Calculated properties

According to r²SCAN, post-perovskite RhCaO3 has a density of 5.72 g/cm3, a decomposition energy (negative if stable) of -24 meV per atom, a cohesive energy (E_coh) of 5.13 eV atom⁻¹ and a D(E_F) of 0.29 per eV per atom. At the r2SCAN+rVV10 level, ScAsO3 (R-3) shows an E_exf of 14.4 meV/Å^2. According to r²SCAN, the (01-18) facet of TiW3C4 (titanium tungsten carbide) (R3m, #160) has a surface energy γ of 3.4 J/m2. According to r²SCAN, the (110) facet of Mg2NiHg intermetallic (Fm-3m, #225) (remark: on (110), nearest to Ni) has a r2SCAN activation energy for H2 dissociation from the gas phase of 0.09 eV and an E_TS for H2 dissociation in r2SCAN of 0.09 eV. At the r²SCAN level, TiNi12Zn3 (Im-3m) shows an E_form of -0.2 eV atom⁻¹. At the r2SCAN+rVV10 level, La7BiO12 (lanthanum bismuth oxide) (R-3, #148) shows a shear modulus of 40 GPa and an elastic modulus (E) of 109 GPa. At the r²SCAN level, ZnAl2ZrN4 (zinc aluminum zirconium nitride) (Pc, #7) shows a volume per atom of 12 Å^3/atom. At the r²SCAN level, CsPt8Si8 (cesium platinum silicide) (P-1, #2) shows an E_form of -0.6 eV atom⁻¹. At the r2SCAN+rVV10 level, KNbO2 (potassium niobium oxide) (P63/mmc, #194) shows a net spin moment of 0.0 μB per atom. At the r2SCAN+U level, MgNiSiO4 (Pnma) shows a density of 4.04 g/cm3 and a decomposition energy (negative if stable) of -13 meV per atom. According to r2SCAN+rVV10, the (010) surface of Nb5Bi2Te2 (Pmna) has a surface energy γ of 0.3 J/m2. According to r2SCAN+rVV10, Ca4Sn3Te7 (calcium tin telluride) (I4/mmm, #139) has a bulk modulus of 44 GPa.